InGaZnO4 (amorphous, quench rate = 270 K/ps), O atom (bonded to 1 In, 1 Ga and 1 Zn; 3.55 Å from the defect) at an O vacancy (charge 0; the missing O was bonded to 1 In, 2 Ga and 1 Zn; nearest metals In at 1.2 Å, Ga at 1.7 Å, Ga at 2.3 Å, Zn at 2.6 Å and In at 3.6 Å)
functional: r2SCAN
remark: such values missed their lab check; a learned potential made the glass
NQCC C_Q for ¹⁷O: 4.62 MHz
EFG asymmetry parameter η: 0.07